DFT results

## SrLa2InN [P4/mmm], neutral N vacancy, 30-atom cell, from the pure elements
r2SCAN meta-GGA results
defect formation energy: 3.5 eV

## NaMnCl3 [R-3], (10-11) surface, 5.4 Å film
HSE12s results
calculated band gap: 5.2 eV